With r²SCAN, we obtain for Sc2MnIn [P4/mmm] a number of electrons in occupied 3d states per Sc atom of 1.9, a centroid of the occupied Sc 3d PDOS (EF = 0) of -1.47 eV, a number of electrons in occupied 3d states per Mn atom of 5.5, a centroid of the occupied Mn 3d PDOS (EF = 0) of -3.10 eV, a number of electrons in occupied 5s states per In atom of 1.2 and a centroid of the occupied In 5s PDOS (EF = 0) of -5.85 eV.
Calculations on TaAl [Cmmm] with r²SCAN yield a number of electrons in occupied 5d states per Ta atom of 4.2, a centroid of the occupied Ta 5d PDOS (EF = 0) of -2.45 eV, a number of electrons in occupied 3p states per Al atom of 2.2 and a centroid of the occupied Al 3p PDOS (EF = 0) of -3.79 eV.
Calculations on Ca5TaN5 [Pbcm] with r²SCAN yield a number of electrons in occupied 5d states per Ta atom of 3.0, a DOS-weighted average of E − E_VBM over occupied Ta 5d states of -2.62 eV, a number of electrons in occupied 2p states per N atom of 4.6 and a DOS-weighted average of E − E_VBM over occupied N 2p states of -1.41 eV.
With r²SCAN, we obtain for Rh2TaSn [I4/mmm] a number of electrons in occupied 5p states per Sn atom of 2.8 and a centroid of the occupied Sn 5p PDOS (EF = 0) of -4.58 eV.
Calculations on Li8Pb2Mn2O11 [P1] with r2SCAN+U yield a number of electrons in occupied 6s states per Pb atom of 1.2, a DOS-weighted average of E − E_VBM over occupied Pb 6s states of -7.04 eV, a number of electrons in occupied 6p states per Pb atom of 1.1, a DOS-weighted average of E − E_VBM over occupied Pb 6p states of -3.68 eV, a number of electrons in occupied 3d states per Mn atom of 4.8 and a DOS-weighted average of E − E_VBM over occupied Mn 3d states of -4.12 eV.
Calculations on CrN [P63/mmc] with r²SCAN yield a number of electrons in occupied 3d states per Cr atom of 4.4, a DOS-weighted average of E − E_VBM over occupied Cr 3d states of -2.61 eV, a number of electrons in occupied 2p states per N atom of 4.2 and a DOS-weighted average of E − E_VBM over occupied N 2p states of -4.23 eV.
Calculations on SnP4O12 [C2/c] with r²SCAN yield a number of electrons in occupied 2p states per O atom of 5.0 and a DOS-weighted average of E − E_VBM over occupied O 2p states of -2.92 eV.
Calculations on Cu14AuGe [Amm2] with r²SCAN yield a number of electrons in occupied 3d states per Cu atom of 9.8, a centroid of the occupied Cu 3d PDOS (EF = 0) of -3.01 eV, a number of electrons in occupied 5d states per Au atom of 9.7, a centroid of the occupied Au 5d PDOS (EF = 0) of -5.75 eV, a number of electrons in occupied 4s states per Ge atom of 1.6 and a centroid of the occupied Ge 4s PDOS (EF = 0) of -9.29 eV.
With r²SCAN, we obtain for MgHf4GaC2 [P-6m2] a number of electrons in occupied 2p states per C atom of 3.3 and a centroid of the occupied C 2p PDOS (EF = 0) of -3.51 eV.
With r²SCAN, we obtain for Sc2RuAl [Fm-3m] a number of electrons in occupied 3d states per Sc atom of 1.9, a centroid of the occupied Sc 3d PDOS (EF = 0) of -1.91 eV, a number of electrons in occupied 4d states per Ru atom of 7.4, a centroid of the occupied Ru 4d PDOS (EF = 0) of -2.07 eV, a number of electrons in occupied 3p states per Al atom of 2.6 and a centroid of the occupied Al 3p PDOS (EF = 0) of -2.32 eV.
Calculations on Sr3Mg3Ag2 [Pnma] with r²SCAN yield a number of electrons in occupied 4d states per Ag atom of 9.9 and a centroid of the occupied Ag 4d PDOS (EF = 0) of -5.07 eV.
Calculations on SrNi3Cu9 [C2/m] with r²SCAN yield a number of electrons in occupied 3d states per Ni atom of 9.0, a centroid of the occupied Ni 3d PDOS (EF = 0) of -1.57 eV, a number of electrons in occupied 3d states per Cu atom of 9.8 and a centroid of the occupied Cu 3d PDOS (EF = 0) of -2.96 eV.
Calculations on Sc3ZrRu4 [R-3m] with r²SCAN yield a number of electrons in occupied 3d states per Sc atom of 1.8, a centroid of the occupied Sc 3d PDOS (EF = 0) of -1.82 eV, a number of electrons in occupied 4d states per Zr atom of 2.9, a centroid of the occupied Zr 4d PDOS (EF = 0) of -2.32 eV, a number of electrons in occupied 4d states per Ru atom of 7.5 and a centroid of the occupied Ru 4d PDOS (EF = 0) of -1.79 eV.
With r²SCAN, we obtain for La3Pd3Cu2 [Cmcm] a number of electrons in occupied 3d states per Cu atom of 9.7 and a centroid of the occupied Cu 3d PDOS (EF = 0) of -2.96 eV.
Calculations on Mg(SH)I [P63mc] with r2SCAN+rVV10 yield a number of electrons in occupied 1s states per H atom of 0.5, a DOS-weighted average of E − E_VBM over occupied H 1s states of -5.32 eV, a number of electrons in occupied 3p states per S atom of 5.0, a DOS-weighted average of E − E_VBM over occupied S 3p states of -2.84 eV, a number of electrons in occupied 5p states per I atom of 5.7 and a DOS-weighted average of E − E_VBM over occupied I 5p states of -1.53 eV.
With r²SCAN, we obtain for Y4Zn2In5 [P2/m] a number of electrons in occupied 5p states per In atom of 2.2 and a centroid of the occupied In 5p PDOS (EF = 0) of -2.34 eV.